Calculated properties

Task: estimate the r2SCAN+rVV10 result for Ba3AlAs3 (Cmce).
Answer: centroid of the occupied As 4p PDOS (E_VBM = 0) -1.38 eV

Task: estimate the r2SCAN result for WCoNi2 (I-4m2).
Answer: main component Vzz of the EFG tensor at W 3.26 ×10²¹ V/m², asymmetry parameter of the electric field gradient at W 0.00, main component Vzz of the EFG tensor at Co -1.79 ×10²¹ V/m², asymmetry parameter of the electric field gradient at Co 0.00, size of the Co NMR quadrupolar coupling CQ 18.1 MHz and frequency of the uppermost Co NQR line 3.89 MHz

Task: estimate the r2SCAN result for TmFe4Al8 (I4/mmm).
Answer: site-projected moment m(Tm), neglecting 4f moments -0.11 μB and site-projected moment m(Fe), neglecting 4f moments 1.97 μB

Q: What does r2SCAN give for K5NbO5 (C2/c)?
A: The energy above the ground-state hull is 0.0 meV atom⁻¹, the atomisation energy per atom is 4.34 eV per atom and the mass per unit volume is 3.00 g/cm3.

Q: What does r2SCAN give for Ba3Pt2Ga9 (Immm)?
A: The per-atom electron population of the occupied Ga(4p) states is 2.3 and the band center ε_4p − EF of occupied Ga states is -3.29 eV.

Task: estimate the r2SCAN+U result for Zn3Mn2Ta6O20 (P1).
Answer: shortest Zn–O bond length 1.86 Å, shortest Ta–O bond length 1.90 Å and shortest Mn–O bond length 2.05 Å

Q: What does r2SCAN give for BaMg2In2 (P4/mmm)?
A: The unscreened free-electron (Drude) plasma energy is 4.69 eV, the smallest eigenvalue of the unscreened plasma frequency tensor is 4.39 eV, the position of the lowest plasmon resonance is 9.94 eV, the −ε1/ε2 at 633 nm is 0.87, the αs (opaque sample) is 37 % and the light transmittance τv of a 10 nm layer is 39 %.

Task: estimate the r2SCAN shifted to the HSE06 gap result for RbZn4(BO3)3 (P2/c).
Answer: static refractive index n(0) 1.64, electronic part of the relative permittivity (εel) 2.68, index of refraction at 589 nm 1.65, optical birefringence (λ → ∞) 0.059, Δn at 589 nm 0.061 and Abbe no. 58